Computed values

hexagonal Ti (P6_3/mmc), Cl trapped at a vacancy, vacancies in thermal equilibrium, Cl2 partial pressure of 1 bar, neglecting compound formation by RPBE on rescaled r2SCAN geometries (remark: not checked against measurements) => base-10 logarithm of the solid solubility of chlorine at 100 °C in atoms per matrix atom -16.7, base-10 logarithm of the solid solubility of chlorine at 400 °C in atoms per matrix atom -10.9, base-10 logarithm of the solid solubility of chlorine at 800 °C in atoms per matrix atom -8.2